DFT results

PET-OMat-S+D3(BJ) (machine-learned potential) gives MgB$_2$Br$_8$ (P-3m1, #164) a heat of formation of -0.81 eV atom⁻¹.
PBEsol predicts that Hf$_5$CrN$_6$ (P4/mmm, #123) has a heat of formation of -1.74 eV atom⁻¹.
LDA gives CdZnS$_2$ (R-3m, #166) a heat of formation of -0.61 eV atom⁻¹.
PBEsol predicts that MgAgZnPb (F-43m, #216) has a heat of formation of 0.09 eV atom⁻¹.